- Pt₅B₂ (platinum boride) [P-1], neutral B vacancy defect (Vac_B), 28-atom cell, B-rich: DFT-PBEsol formation energy 0.97 eV
- Zr₂Al₂Si₂C₅ [R-3m], neutral Si-on-Zr antisite (Si_Zr), 33-atom cell, from the pure elements: DFT-PBEsol formation energy 3.69 eV